Formula	Case	Theory	Remark	O 1s core-level shift (CLS) from the mean O binding energy in the pristine film [eV]
amorphous InGaZnO4 of low density (5.53 g/cm³)	O atom (of a hydroxyl; neighbours In at 2.18 Å (which has 5 O), In at 2.30 Å (5 O), In at 2.35 Å (6 O); H at 0.977 Å; 0.98 Å from the defect) at interstitial H (charge +1; as a hydroxyl; nearest metals In at 2.6 Å, In at 2.6 Å, In at 2.7 Å, Ga at 2.8 Å and Ga at 2.8 Å)	HSE06 ΔSCF on r²SCAN geometries	a learned potential made the glass; includes a lasting rearrangement of the glass; without the cell's charged background, about 0.2 eV higher per unit of positive charge	1.44